r²SCAN run on Al4ZnNi(110) (I41/amd), NSP calculation finished: surface energy = 1.43 J/m²
RPBE run on Pt5ZnAl2 (Cmmm), (311) surface finished: work function = 4.73 eV
HSE06 run on AlBi3O6 (Cmc21) finished: computed least direct gap = 4.02 eV
r²SCAN run on Ru4TaSc3(001) (I4/mmm) finished: work function = 2.76 eV
r²SCAN+rVV10 run on Sr5Sb3 (P63/mcm) finished: computed band gap = 0.00 eV
r²SCAN run on Al2Nb (P63/mmc) finished: density = 5.17 g/cm³, energy above competing phases = 94 meV/atom, cohesive energy = 4.90 eV/atom, states at Fermi level = 0.59 per eV per atom
r²SCAN run on Ta7RhGa8F48 (P1) finished: energy of formation = -2.94 eV per atom
HSE06 run on LiNaS (P4/nmm) finished: computed least direct gap = 4.21 eV
r²SCAN+rVV10 run on Zn3Cs2S4 (Ibam) finished: shear modulus = 21 GPa, Young's modulus = 52 GPa
r²SCAN run on Ni3Ru2 (Cmcm) (remark: the magnetic order is undecided) finished: largest atomic moment = 0.56 μB, magnetisation = 0.51 T, size of the spin polarisation at Fermi level = 14 %, lead of parallel spins over the best other order = 4 meV per magnetic atom
r²SCAN run on Ca2MnSi2O7 (P-421m), (001) surface finished: surface energy = 1.15 J/m²
r²SCAN+rVV10 run on RuSn15Te16 (R3m) finished: bulk modulus = 40 GPa
HSE06 run on Mg3TeO6 (R-3) finished: computed band gap = 5.18 eV
the study of doping limits (r²SCAN, against HSE06's band edges) run on Sc2Ge2O7 (Fd-3m) finished: n-type doping limit below the conduction-band bottom = 1.69 eV, p-type doping limit above the valence-band top = 1.53 eV
r²SCAN run on Mn3Sn2 (Pnma), (201) surface finished: work function = 4.29 eV
r²SCAN+rVV10 run on Sc3BO6 (Pnma), (110) surface finished: surface energy = 1.65 J/m²